formula & space group & theory & calculated band gap [eV] \\
\hline
ZrPtCd2 & F-43m & hybrid DFT (HSE06) & 0.00 \\
Be4Si11H21 & P-1 & DFT (r2SCAN) & 2.59 \\